BaLa2ZnS5 [I4/mcm], Ca substituting for La, 1 in 8; HSE06; ΔE_sub 2.92 eV
TaIr [Pmma], tungsten on the tantalum site (site 1 of 2), on 1 of 12 sublattice sites; r2SCAN; ΔE_sub 0.68 eV
Ge₅SSe₃Te [R3m], tin on the germanium site (next to 3 S), on 1 of 20 sublattice sites; LDA; ΔE_sub -0.30 eV
YScInAl [P4mm], cadmium on the indium site, on 1 of 8 sublattice sites; r2SCAN+SOC (remark: doubtful: it includes the strain energy of another functional's geometry); ΔE_sub 0.19 eV
Pd2Ge [P31m], Mn substituting for Ge (site 1 of 2), 1 in 9; r2SCAN; ΔE_sub 1.18 eV
ZnSn₂ [Fm3̄m], lithium on the zinc site, on 1 of 8 sublattice sites; LDA (remark: doubtful); ΔE_sub -0.85 eV
WPt [Amm2], iridium on the platinum site (next to 4 Pt and 8 W), on 1 of 18 sublattice sites; HSE06; ΔE_sub 0.05 eV
RhCu8 [I4/mmm], Pt substituting for Cu (next to 10 Cu and 2 Rh), 1 in 24; PBEsol; ΔE_sub -0.29 eV
Cu₂CdSnSSe₃ [Cm], arsenic on the selenium site (site 2 of 2), on 1 of 12 sublattice sites; PBEsol; ΔE_sub 1.06 eV
HfZr4C5 [C2/m], Ti substituting for Zr (site 1 of 2), 1 in 12; PBEsol; ΔE_sub 0.51 eV
SnC [R3̄m], antimony on the tin site, on 1 of 14 sublattice sites; PET-OMAD-S (machine-learned potential); ΔE_sub 0.75 eV
GaB₄P₅ [R3m], tin on the gallium site, on 1 of 4 sublattice sites; HSE06; ΔE_sub 2.82 eV
Cs₂TeO₃ [P3], bismuth on the tellurium site, on 1 of 6 sublattice sites; PET-OMat-S (machine-learned potential); ΔE_sub 1.90 eV
Ni₈P [I4/mmm], platinum on the nickel site (next to 11 Ni and 1 P), on 1 of 24 sublattice sites; r2SCAN+rVV10 (remark: doubtful: it includes the strain energy of another functional's geometry); ΔE_sub -0.12 eV
ScNi₂P₂ [P3̄m1], tantalum on the scandium site, on 1 of 6 sublattice sites; optPBE-vdW (remark: doubtful: it includes the strain energy of another functional's geometry); ΔE_sub 1.52 eV
MgSiO₃ post-perovskite, silver on the silicon site, on 1 of 6 sublattice sites; AM05 (remark: doubtful: it includes the strain energy of another functional's geometry); ΔE_sub 9.73 eV